r²SCAN gives LuYO2(O2) (Cm) (remark: signs depend on the cell's orientation) a r51 Pockels coefficient of 0.09 pm/V, a r62 Pockels coefficient of 0.07 pm/V, a r31 Pockels coefficient of 0.03 pm/V and a r23 Pockels coefficient of 0.02 pm/V.
r²SCAN gives Be4Si2O7(OH)2 (Cmc21) (remark: signs depend on the cell's orientation) a r33 Pockels coefficient of 0.98 pm/V, a r23 Pockels coefficient of 0.55 pm/V, a r13 Pockels coefficient of 0.33 pm/V, a r42 Pockels coefficient of 0.19 pm/V and a r51 Pockels coefficient of 0.05 pm/V.
r²SCAN predicts that SmZrF7 (P21) (remark: signs depend on the cell's orientation) has a r61 Pockels coefficient of 0.08 pm/V and a r63 Pockels coefficient of 0.03 pm/V.
r²SCAN and r²SCAN+rVV10 predicts that Ba2MgSbAs (Cmc21) (remark: signs depend on the cell's orientation) has a r23 Pockels coefficient of 3.15 pm/V, a r42 Pockels coefficient of 2.39 pm/V, a r33 Pockels coefficient of -2.32 pm/V, a r13 Pockels coefficient of 0.96 pm/V and a r51 Pockels coefficient of 0.05 pm/V.
r²SCAN gives Cs3VO(CO3)(O2)2 (Cm) (remark: signs depend on the cell's orientation) a r42 Pockels coefficient of -1.36 pm/V, a r21 Pockels coefficient of 1.22 pm/V, a r23 Pockels coefficient of -1.22 pm/V and a r53 Pockels coefficient of -1.10 pm/V.
r²SCAN and r²SCAN+rVV10 predicts that CdIn2Se4 (I-42m) (remark: signs depend on the cell's orientation) has a r41 Pockels coefficient of 4.06 pm/V and a r63 Pockels coefficient of 4.05 pm/V.
r²SCAN predicts that KNiIO6 (P312) (remark: signs depend on the cell's orientation) has a r22 Pockels coefficient of -0.81 pm/V and a r41 Pockels coefficient of -0.11 pm/V.
r²SCAN predicts that Ca4HoO(BO3)3 (Cm) (remark: signs depend on the cell's orientation) has a r53 Pockels coefficient of 0.73 pm/V, a r13 Pockels coefficient of 0.73 pm/V, a r23 Pockels coefficient of -0.65 pm/V and a r51 Pockels coefficient of 0.45 pm/V.